DFT results

formula & symmetry & method & calculated Eg [eV] \\
\hline
SnGe2O6 & P42/mnm & HSE06 & 3.30 \\